Calculated properties

With r²SCAN, we obtain for NdCuSn (P63mc) (remark: 4f moments left out) a net magnetic moment μ of 0.00 μB per atom.
With r²SCAN, we obtain for Ag2HgSiS4 (Pna2_1) a net magnetic moment μ of 0.00 μB per atom.
With r2SCAN+rVV10, we obtain for SrO2 (Pnma) a net magnetic moment μ of 0.00 μB per atom.
Calculations on simple cubic BaBiO3 with GGA-PBEsol yield a net magnetic moment μ of 0.00 μB per atom.
Calculations on Ag2CdSiSe4 (I-4) with r2SCAN+rVV10 yield a net magnetic moment μ of 0.00 μB per atom.
With r2SCAN+U, we obtain for Zn3CoFe8O16 (P-4m2) a net magnetic moment μ of 0.00 μB per atom.
Calculations on NaGaP (C2/m) with r²SCAN yield a net magnetic moment μ of 0.00 μB per atom.
Calculations on Cs2GeSe3 (C2/m) with r2SCAN+rVV10 yield a net magnetic moment μ of 0.00 μB per atom.
Calculations on the strontium lead oxide SrPbO2 (P2_1/m) with r2SCAN+rVV10 yield a net magnetic moment μ of 0.00 μB per atom.
Calculations on the dysprosium tin selenide Dy3SnSe2 (Immm) with r2SCAN+rVV10 (remark: 4f moments left out) yield a net magnetic moment μ of 0.00 μB per atom.
With r²SCAN, we obtain for Y3InTe2 (Immm) a net magnetic moment μ of 0.00 μB per atom.
With r2SCANh, we obtain for LiCdBO3 (P-1) a net magnetic moment μ of 0.00 μB per atom.